Within r²SCAN, K2BiSbS2Te2 in Pm (1 + 1 superlattice) (remark: doubtful) is found to have a directionally averaged hole effective mass (harmonic mean) of 0.978 m_e.
Within r2SCAN+rVV10, NiPdB in P4/nbm (2 + 2 superlattice) is found to have an average volume per atom of 10.1 Å3/atom.